HSE06 gives orthorhombic Cs₂HgGe₄ (space group Pmmn) a theoretical direct gap Eg^dir of 1.51 eV. r²SCAN predicts that hexagonal thallium iodide (TlI) (space group P6₃/mmc) has a ΔHf of -0.73 eV atom⁻¹. As measured, TlI (Cmcm) has a formation enthalpy of -31.1 kcal/mol (298 K). r2SCAN+rVV10 predicts that VNBr2 (space group C2/m) has a net spin moment of 0.00 μB per atom. r2SCAN+U gives rhombohedral Ca₃Ni₄O₈ (space group R3̄m) a mean atomic volume of 11.3 Å^3/atom. r2SCAN+U predicts that triclinic CsCuMnF₆ (space group P1̄) has a mean atomic volume of 15.6 Å^3/atom. r²SCAN predicts that WPdP8 (space group P-31c) has a theoretical band gap of 0.00 eV. r²SCAN gives monoclinic MnReO₄ (space group Cm) a largest local moment of 3.97 Bohr magnetons, a magnetization of 0.00 T and an energy advantage of parallel spin alignment over the best alternative arrangement of -28 meV per magnetic atom. GGA-PBE gives monoclinic Li₂MgMnF₆ (space group Pc) a largest local moment of 4.12 Bohr magnetons, a magnetization of 0.00 T and an energy advantage of parallel spin alignment over the best alternative arrangement of -18 meV per magnetic atom. r²SCAN predicts that hexagonal lithium aluminate (LiAlO₂) (space group P6₃mc) has a ΔHf of -2.95 eV atom⁻¹. Measurements on LiAlO2 (phase not stated) find a formation enthalpy of -1190 kJ/mol (298 K). r2SCAN+rVV10 predicts that monoclinic YScCl₃ (space group C2/m) has a ΔHf of -2.13 eV atom⁻¹. r²SCAN gives tetragonal TiFe₄As₂ (space group P4₂/mnm) a largest local moment of 2.60 Bohr magnetons, a magnetization of 1.16 T, a magnitude of the spin polarization at the Fermi level of 55 % and an energy advantage of parallel spin alignment over the best alternative arrangement of 35 meV per magnetic atom. r2SCAN+U predicts that orthorhombic LiNi₂ScO₄ (space group Cmmm) has a largest local moment of 1.66 Bohr magnetons, a magnetization of 0.00 T and an energy advantage of parallel spin alignment over the best alternative arrangement of -117 meV per magnetic atom.